According to r²SCAN, the (110) surface of β-Y2Si2O7 (C2/m) has an ionization potential of 6.51 eV.

At the r²SCAN level, the (001) surface plane of HgGe5Si2As2 (I-4m2) shows an ionization potential of 3.97 eV.

According to r²SCAN, the (100) surface plane of HgGaAlSiAs4 (I-4) has an ionization potential of 5.20 eV.

According to r²SCAN, the (110) surface of Li2AuAlSb2 (I-42d) has an ionization potential of 4.19 eV.

At the r²SCAN+U level, the (10-1) surface plane of Cu2Ta4O11 (C2/c) shows an ionization potential of 6.48 eV.

According to r²SCAN, the (010) surface plane of Cs2LuGaO4 (Cc) has an ionization potential of 3.50 eV.

According to r²SCAN, the (0001) surface of Ba2La2TiNb2O12 (R-3) has an ionization potential of 4.65 eV.

At the r²SCAN+rVV10 level, the (0001) surface of Hg3Mo8Se16 (P-3m1) shows an ionization potential of 5.37 eV.